Calculated properties

[HSE06] HfZrS2Se2, As_S (next to 2 Hf and 1 Zr) in a sheet, on 1 of 12 sublattice sites: calculated gap between filled and empty levels = 0.000 eV
[r2SCAN] Ge13C (I-4m2): lattice constant a = 3.904 Å, lattice constant c = 38.77 Å
[HSE06] Ti2W3C2N3 (#156), F_C (next to 6 W), on 1 of 8 sublattice sites: density of states within about 0.4 eV of the Fermi level = 0.227 states/eV per atom, spin polarisation near the Fermi level = -9.58 %, net spin moment of the cell = 6.463 μB, largest spin moment on one atom = 0.617 μB
[SCAN+rVV10] LaY3Te4O4 (#5): calculated band gap = 0.0 eV
[r2SCAN] Cd5ZnTe6 (#146): lattice constant a = 7.927 Å, lattice constant c = 22.53 Å
[PBEsol] Ba3Mg2Cu2Sb4 (#164), V_Ba^{×} (9-fold site), relative to the pure elements, supercell of 44 atoms: defect formation energy = 4.0 eV
[PBEsol] TiMoSi (Pnma), V substituting for Mo, 1 in 8: substitution energy = -0.4 eV
[PET-MAD-S 1.6 (machine-learned potential)] CaZnGa3 (I4mm): elastic constant C44 = 34.45 GPa, Poisson's ratio (Hill average) = 0.249, longitudinal speed of sound in a polycrystal = 4.382 km/s, transverse speed of sound in a polycrystal = 2.535 km/s, elastic Debye temperature = 312.9 K
[HSE06] Ti5Ta5Si6 (#38), V_Ti^{×} (8-fold site), 32 atoms per supercell: density of states within about 0.4 eV of the Fermi level = 0.506 states/eV per atom
[HSE12s] Co2Ag3Cu(11-20) surface (#156), 8.1 Å thick layer (remark: doubtful: the cells may be in different spin or electronic states, so their differences needn't come from the stated change): net moment = 0.7 μB/atom
[N12] ScInZnSe3(010) surface (#11), 7.7 Å thick layer (remark: doubtful: it includes the strain energy of another functional's geometry): surface energy = 0.3 J/m2
[HSEsol] AuInSb(11-20) surface (#156), 12.2 Å thick layer: calculated band gap = 0.0 eV
[HSE06] HfUN2 (#123): volume = 13 Å³/atom
[BLYP+D3] α-silicon nitride, Zn_Si (site 1 of 2), on 1 of 12 sublattice sites (remark: doubtful: the moment doesn't fit the electron count, so bands are partly filled on this k-mesh): net spin moment of the cell = 1.786 μB, largest spin moment on one atom = 0.389 μB
[PBEsol+DMFT] Ba2FeWO6 (#225), Au_Fe, on 1 of 4 sublattice sites: largest lasting moment of a d shell in the paramagnet = 3.836 μB, largest instantaneous moment of a d shell = 3.864 μB
[PBEsol] Zn2NBr (Pna21), (100) surface, 6.2 Å film: ionization energy = 5.7 eV